DFT results

SrSe<sub>2</sub>O<sub>5</sub> (strontium diselenite) [P-1, no. 2] by r²SCAN => energy above hull 0.0 meV/atom, cohesive energy 4.21 eV/atom, density 4.21 g/cm³
Gd4 O12 Zr3 [P1, no. 1] by r²SCAN => energy above hull 10 meV/atom, cohesive energy 7.30 eV/atom, density 7.10 g/cm³
NiGeF6 [R-3] by r2SCAN+U => energy above hull 0.0 meV/atom, density 4.43 g/cm³
Cu1 Ga1 Ge1 Te4 [I-4, no. 82] by r2SCAN+rVV10 => energy above hull 0.0 meV/atom, cohesive energy 3.24 eV/atom, density 5.87 g/cm³, formation energy with spin-orbit coupling -0.203 eV/atom